Calculated properties

When the (11-20) surface of KClF2 (R-3m) (13.0 Å film) is calculated with HSEsol, the calculated band gap is 5.16 eV.
When the (100) surface of Hg3SSe2 (Cmc21) (19.2 Å film) is calculated with r2SCAN, the electron affinity is 5.17 eV.
We ran PBEsol on KTlHgSnTe4 (I222, #23) and found that its energy of formation is -0.38 eV/atom.
We ran PBEsol on a Cu(i) (q = 0) center in NbCuSe2 (P6_3mc, #186) (periodic cell with 32 atoms) and found that its density of states within about 0.4 eV of the Fermi level is 0.221 states/eV per atom.
When Sr2YSbO6 (R-3, #148) is calculated with SG4, the calculated widest gap near the Fermi level is 3.901 eV and the calculated gap between filled and empty levels is 3.901 eV.
We ran r2SCAN+rVV10 on a F(O) center (site 4 of 4) in YLuTa2O8 (C2, #5) (12.5% F doping) and found that its net spin moment of the cell is 1 μB and its largest spin moment on one atom is 0.565 μB.
When Ti2Cd (C2/m) is calculated with PBEsol+DMFT, the largest lasting moment of a d shell in the paramagnet is 0.126 μB, the largest instantaneous moment of a d shell is 1.697 μB and the mass enhancement of the quasiparticles is 1.209.
We ran PBEsol on an As(Bi) center in BiBO3 (P2_1/c, #14) (1 of 8 replaced) and found that its substitution energy is 0.84 eV.
We ran rev-vdW-DF2 on a 2D sheet of TaSSe (R3m, #160) (number of layers: 4) (remark: doubtful) and found that its work function is 5.94 eV.
We ran r2SCAN on a (010)-oriented film of AgOF (thickness t ≈ 10 Å (ordered-cell indices), Au substitution at the outermost Ag sites) and found that its electron affinity is 5.95 eV.
When MgYCu2 (Fm-3m, #225) is calculated with rev-vdW-DF2 (remark: doubtful: the k-mesh, or the interpolation on it, may be too coarse), the density of states within about 0.4 eV of the Fermi level is 0.689 states/eV per atom.
When an Ir(Ti) center in 1T-TiSe2 (1 of 9 replaced) is calculated with r2SCAN (remark: doubtful: the average over energy may be far from the value at the Fermi level itself, and can even change the other way), the density of states within about 0.4 eV of the Fermi level is 0.228 states/eV per atom.
When BaCuAlSi2(100) (I-4m2, #119) (film 8.7 angstroms in thickness) is calculated with r2SCAN+rVV10, the calculated band gap is 0.00 eV.
We ran r2SCAN on CdGaAsSe (R3m) and found that its lattice constant a is 4.117 Å, its lattice constant c is 20.87 Å, its density is 5.466 g/cm³, its mean distance to the nearest neighbour is 2.502 Å and its mean distance from Ga to its 4 nearest neighbours is 2.480 Å.
We ran LAK on KRhSe2 (P-3m1, #164) and found that its mean electron mass is 0.38 m_e.
We ran HSE06 on a V(Pd) (q = 0) center (site 4 of 4) in Nb2Pd9Bi (P4/mmm, #123) (periodic cell with 24 atoms) and found that its density of states within about 0.4 eV of the Fermi level is 0.488 states/eV per atom.
We ran HSE06 on a Cl(Se) center (site 3 of 3) in a sheet of ordered InSe0.75S0.25 (1 of 12 replaced) (remark: doubtful: it includes the strain energy of another functional's geometry) and found that its substitution energy is 1.00 eV.
We ran mBEEF on ordered Mg0.4Cd0.6Se0.4Te0.6 (Imm2, #44) and found that its calculated band gap is 1.66 eV.
When ordered Sc0.5Ga0.5N(010) (C2/m, #12) (film 6.2 angstroms in thickness) is calculated with HSE12s (remark: doubtful: the cells may differ in a second way, such as a distortion that only some of them made, so their differences needn't come from the stated change), the calculated band gap is 1.86 eV.
We ran MS-B86bl on As3Se2 (C2/m, #12) and found that its density of states within about 0.4 eV of the Fermi level is 0.382 states/eV per atom.
We ran r2SCAN+rVV10 on GeBi4STe6 (P-3m1, #164) and found that its lattice constant a is 4.303 Å and its lattice constant c is 24.08 Å.
When a Sb(S) center (site 1 of 3) in AgCu2PS4 (Pmn2_1, #31) (1 of 16 replaced) is calculated with r2SCAN, the substitution energy is 2.06 eV.
When a Sn(Al) center in CdAlAsSe (R3m, #160) (1 of 7 replaced) is calculated with vdW-DF-cx (remark: doubtful: it includes the strain energy of another functional's geometry), the substitution energy is 1.67 eV.
When Y2CI2 (P-3m1, #164) is calculated with HSE06+D3, the calculated smallest direct gap is 1.622 eV and the hole mass (harmonic mean over directions) is 0.463 m_e.